Crystal, Space group, System, Theory, Remark, Adsorption energy E_ads of OH calculated with the HSE06 hybrid functional [eV]
(010)-oriented SrLaFeSnO₆ surface, "Pc, no. 7", -, the study of adsorption in HSE06 (starting from r2SCAN's structures), -, 0.16
(100)-oriented Ti₃V₃Ge₅ surface, "C2/m, no. 12", -, the study of adsorption in HSE06 (starting from r2SCAN's structures), -, -1.817
(110)-oriented Ba₂Nd₂Fe₄O₁₁ surface, "Cmmm, no. 65", -, the study of adsorption in HSE06 (starting from r2SCAN's structures), -, 0.32
(110)-oriented TiSnO₃ surface, "I4/m, no. 87", -, the study of adsorption in HSE06 (starting from r2SCAN's structures), -, 1.16
(011̄2)-oriented LaFe₃(BO₃)₄ surface, "R32, no. 155", -, the study of adsorption in HSE06 (starting from r2SCAN's structures), -, 1.56
Ti3NbGe2C2, P3m1, (10-10) surface, the study of adsorption in HSE06 (starting from r2SCAN's structures), on one of two sides that nearly tie, -1.13
Sc2GeO5, C2/c, "(10-1) surface, slab: large", the study of adsorption in HSE06 (starting from r2SCAN's structures), -, 2.08
(100)-oriented Ta₆SnSb surface, "Pm3̄, no. 200", -, the study of adsorption in HSE06 (starting from r2SCAN's structures), -, -2.277